Calculated properties

thermal ALD of ZrSi2 on Si-terminated ZrSi2(021) (axes c < a < b) from Zr(CH3O)(MeCp)2(CH3), then Si2H6, doses: 10 Pa for 2 s then 100 Pa for 10 s, with 5 s purges by a mean-field microkinetic model on optB88-vdW//rev-vdW-DF2 (worse than guessing on published processes) (remark: this model missed its lab check; the model has no sink for the precursor's carbon, so any that stays limits growth; no growth of ZrSi2, with solid SiC favoured; that may be false, as this functional puts deposition too far uphill) → net Si growth per cycle (400 °C) 0.00 atoms/nm², net Zr growth per cycle (400 °C) 0.00 atoms/nm²
thermal ALD, film: Ti5Si3, starting surface: Ti5Si3(0001), mixed Si/Ti termination, pulse sequence: Ti(CH3)Cl3, SiHCl3, H2, doses: 10 Pa for 2 s then 100 Pa for 10 s then 100 Pa for 10 s, with 5 s purges by a mean-field microkinetic model on rev-vdW-DF2 (worse than guessing on published processes) (remark: this model missed its lab check; growth from the precursor alone may be false; the model has no sink for the precursor's carbon, so any that stays limits growth; some by-products' volatility is assumed; saturation is unsure, as dense layers rebuild the surface; etching, with solid TiC favoured; that may be false, as this functional puts deposition too far uphill; not yet steady) → net Si growth per cycle (400 °C) -0.63 atoms/nm², net Ti growth per cycle (400 °C) -1.1 atoms/nm²
thermal atomic layer deposition of TiSi2 from Ti(CH3)Cl3 followed by SiH4 and then H2 on the Si/Ti-terminated (131) surface of C54-TiSi2 (indexed with a < b < c), doses: 10 Pa for 2 s then 100 Pa for 10 s then 100 Pa for 10 s, with 5 s purges by a mean-field microkinetic model on optB88-vdW//rev-vdW-DF2 (worse than guessing on published processes) (remark: this model missed its lab check; growth from the precursor alone may be false; the model has no sink for the precursor's carbon, so any that stays limits growth; some by-products' volatility is assumed; saturation is unsure, as dense layers rebuild the surface; no growth of TiSi2, with solid SiC favoured; that may be false, as this functional puts deposition too far uphill) → net Si growth per cycle (100 °C) 0.00 atoms/nm², net Ti growth per cycle (100 °C) 0.00 atoms/nm²